DFT results

MgNiO4Zn2 in Cmmm / MACE-MPA-0 (machine-learned potential) / bulk modulus 174 GPa
C5HfTa2V2 in R3m, v_{V}^{×} (site 1 of 2), 40-atom cell, μi = μi(pure element) / r2SCAN+SOC / defect formation energy 4.8 eV
Ca3NiIn3Ge2 in P-62m, (10-10) surface, 12.6 Å film / DFT (PBEsol) / work function 3.3 eV
Al4LaSc in Pmma, Si_{Al} (site 1 of 3), on 1 of 16 sublattice sites / DFT (r2SCAN) / density of states within about 0.4 eV of the Fermi level 0.475 states/eV per atom
Au3Cu3PdSn5 in Cm, Au_{Sn}^{×} (site 2 of 5), 36-atom cell, μi = μi(pure element) / r2SCAN+SOC (remark: doubtful: it includes the strain energy of another functional's geometry) / defect formation energy 0.7 eV
Al4Co7IrTa4 in Amm2, middle pair / hybrid DFT (HSE06) (remark: doubtful: it includes the strain energy of another functional's geometry) / interaction energy of the pair (negative for attraction) -0.053 eV
Cr3Si-type AlNb3, Ir_{Nb}, on 1 of 24 sublattice sites / DFT (r2SCAN) / lattice constant a 5.164 Å / mean distance from the doped site to its 14 nearest neighbours 2.980 Å / change in volume per atom -1.151 %
CSnTi3 in P4/mbm, (100) face, 11.8 Å slab / DFT (PBEsol) / density of states within about 0.2 eV of the Fermi level 1.019 states/eV per atom
CsIrS2 in P63/mmc, neutral S vacancy, 32-atom cell, from the pure elements / DFT (LDA) (remark: doubtful: it includes the strain energy of another functional's geometry) / defect formation energy 3.9 eV
AlF2H4Lu in I4/mmm / DFT (PBEsol) / highest zone-centre vibration of the computed cell 1968 cm⁻¹
GeInZr4 in P4/mcc / MACE-MPA-0 (machine-learned potential) / shear modulus (Hill average) 44.28 GPa / Young's modulus (Hill average) 114.6 GPa / elastic constant C11 133.6 GPa / elastic constant C12 86.70 GPa / elastic constant C13 60.74 GPa / elastic constant C33 150.5 GPa
O6V2W in P4_2/mnm, Ir_{V}, on 1 of 8 sublattice sites / HSEsol / density of states within about 0.4 eV of the Fermi level 0.001 states/eV per atom / net spin moment of the cell 14 μB / largest spin moment on one atom 1.637 μB